Simulation summary

According to DFT (r2SCAN), LuCm(PO₄)₂ in #119 has a Cm spin moment magnitude (with SOC) of 6.25 μB and a total spin moment (SOC included) of 6.84 μB per formula unit. At the r²SCAN+rVV10 level, CrTa2S6 in C2/m shows an absolute value of the spin moment μS at the Cr site (SOC included) of 3.01 μB. According to r²SCAN+rVV10, the sodium manganese titanium telluride Na₃MnTi₂Te₆ in #12 has an absolute value of the spin moment μS at the Mn site (SOC included) of 4.37 μB, an absolute value of the spin moment μS at the Ti site (SOC included) of 0.68 μB and a total spin moment (SOC included) of 6.02 μB per formula unit. At the r²SCAN+U level, Ag3PuBr7 in Cm shows an absolute value of the spin moment μS at the Pu site (SOC included) of 3.94 μB. According to r²SCAN+rVV10, Na₂USb₂S₆ in #12 has an absolute value of the spin moment μS at the U site (SOC included) of 1.76 μB. At the r²SCAN+U level, the sodium calcium neptunium chloride Na₂CaNpCl₈ in #10 shows an absolute value of the spin moment μS at the Np site (SOC included) of 2.73 μB and a total spin moment (SOC included) of 2.87 μB per formula unit. At the DFT (r2SCAN) level, the silver palladium neptunium oxide AgPdNpO₆ in #15 shows an absolute value of the spin moment μS at the Ag site (SOC included) of 0.04 μB, an absolute value of the spin moment μS at the Np site (SOC included) of 0.92 μB and a total spin moment (SOC included) of 1.06 μB per formula unit. At the r²SCAN+rVV10 level, the sodium scandium plutonium selenide Na₂ScPuSe₄ in #10 shows an absolute value of the spin moment μS at the Pu site (SOC included) of 4.59 μB and a total spin moment (SOC included) of 4.85 μB per formula unit. At the DFT (r2SCAN) level, Fe₃Pt₁₂Ga intermetallic in #123 shows an absolute value of the spin moment μS at the Fe site (SOC included) of 3.60 μB. According to r²SCAN+U+rVV10, Fr3MnBr5 in I4/mcm has an absolute value of the spin moment μS at the Mn site (SOC included) of 4.40 μB and a total spin moment (SOC included) of 5.00 μB per formula unit. At the DFT (r2SCAN) level, RhPt₆Al intermetallic in #123 shows an absolute value of the spin moment μS at the Rh site (SOC included) of 0.64 μB, an absolute value of the spin moment μS at the Pt site (SOC included) of 0.14 μB and a total spin moment (SOC included) of 1.43 μB per formula unit. According to DFT (r2SCAN), Hf₃Co₂NiGa₃ intermetallic in #189 has an absolute value of the spin moment μS at the Co site (SOC included) of 0.88 μB. According to r²SCAN+rVV10, the cesium silver plutonium telluride Cs₂Ag₂PuTe₄ in #12 has an absolute value of the spin moment μS at the Pu site (SOC included) of 4.45 μB. According to DFT (r2SCAN), the aluminum rhodium neptunium oxide AlRhNpO₆ in #102 has an absolute value of the spin moment μS at the Np site (SOC included) of 0.97 μB. According to DFT (r2SCAN), CoRh₂Ir₈ intermetallic in #12 has an absolute value of the spin moment μS at the Co site (SOC included) of 1.94 μB. According to DFT (r2SCAN), the radium actinium osmium oxide Ra₂AcOsO₆ in #225 has an absolute value of the spin moment μS at the Os site (SOC included) of 1.33 μB. At the r²SCAN+U level, AgBiCuO4 in Imma shows an absolute value of the spin moment μS at the Cu site (SOC included) of 0.67 μB and a total spin moment (SOC included) of 1.00 μB per formula unit. According to DFT (r2SCAN), Zr5TiAu2 in P-4m2 has an absolute value of the spin moment μS at the Ti site (SOC included) of 0.65 μB. At the r²SCAN+rVV10 level, the sodium protactinium zirconium telluride Na₃Pa₂ZrTe₆ in #12 shows an absolute value of the spin moment μS at the Pa site (SOC included) of 1.27 μB and an absolute value of the spin moment μS at the Zr site (SOC included) of 0.85 μB. According to DFT (r2SCAN), olivine Yb₂ZnS₄ has an absolute value of the spin moment μS at the Yb site (SOC included) of 0.65 μB. According to DFT (r2SCAN), EuZnIO₆ in #149 has an absolute value of the spin moment μS at the Eu site (SOC included) of 5.98 μB and a total spin moment (SOC included) of 5.98 μB per formula unit. According to DFT (r2SCAN), Ca2GdSbO6 in Pc has an absolute value of the spin moment μS at the Gd site (SOC included) of 6.83 μB and a total spin moment (SOC included) of 6.97 μB per formula unit. According to r²SCAN+U, the magnesium cobalt tin fluoride MgCoSnF₆ in #149 has an absolute value of the spin moment μS at the Co site (SOC included) of 2.64 μB. At the DFT (r2SCAN) level, Sc₃HfCo₈ intermetallic in #160 shows an absolute value of the spin moment μS at the Sc site (SOC included) of 0.39 μB, an absolute value of the spin moment μS at the Hf site (SOC included) of 0.36 μB, an absolute value of the spin moment μS at the Co site (SOC included) of 1.46 μB and a total spin moment (SOC included) of 8.26 μB per formula unit. According to r²SCAN+rVV10, the palladium vanadium telluride PdV₂Te₆ in #12 has an absolute value of the spin moment μS at the V site (SOC included) of 1.79 μB. According to r²SCAN+rVV10, Cr2S2IBr in Pmm2 has an absolute value of the spin moment μS at the Cr site (SOC included) of 2.79 μB and a total spin moment (SOC included) of 6.00 μB per formula unit. According to r²SCAN+rVV10, the cesium sodium uranium selenide Cs₂Na₂USe₄ in #12 has an absolute value of the spin moment μS at the U site (SOC included) of 1.88 μB. According to DFT (r2SCAN), the lanthanum iron antimonide LaFeSb₂ in #51 has an absolute value of the spin moment μS at the Fe site (SOC included) of 3.02 μB. At the DFT (r2SCAN) level, Ta₄W₃Cr intermetallic in #123 shows an absolute value of the spin moment μS at the Cr site (SOC included) of 1.06 μB and a total spin moment (SOC included) of 0.71 μB per formula unit. According to DFT (r2SCAN), the potassium plutonium fluoride KPu₂F₈ in #12 has an absolute value of the spin moment μS at the Pu site (SOC included) of 3.86 μB and a total spin moment (SOC included) of 8.67 μB per formula unit. According to r²SCAN+rVV10, the sodium thallium plutonium bromide NaTlPuBr₆ in #163 has an absolute value of the spin moment μS at the Pu site (SOC included) of 3.82 μB and a total spin moment (SOC included) of 3.86 μB per formula unit. According to r²SCAN+rVV10, the manganese tin selenide MnSn₅Se₆ in #12 has an absolute value of the spin moment μS at the Mn site (SOC included) of 4.41 μB.